DFT results

Formula	Symmetry	Case	Theory	Remark	Result
GaAlSb2	P-4m2	Ta substituting for Ga (TaGa), an ordered alloy	r2SCAN+rVV10	-	Bader charge of the Ta atom (defect charge +1) 1.12 e; Bader charge of the Ta atom (defect charge 0) 1.00 e
cubic scandium oxide	Ia-3	Ta substituting for Sc (TaSc), on the 24d site with 6 O neighbours at a mean 2.12 Å	r²SCAN	this charge state isn't settled	Bader charge of the Ta atom (defect charge -2) 1.50 e